crystal; case; functional; remark; effective coordination number of Na; largest displacement of Na from its ideal site [Å]; mean bond length of La [Å]; shortest bond of La [Å]; effective coordination number of La; largest displacement of La from its ideal site [Å]
La/Na-substituted BaZrO₃ in the perovskite structure (1 Ba-site La and 1 Ba-site Na per 8 f.u.); most stable configuration found, cell and ions fully relaxed, P4̄m2 symmetry; r²SCAN+rVV10; not checked against measurements; 8.2; 0.00; 2.692; 2.597; 9.3; 0.00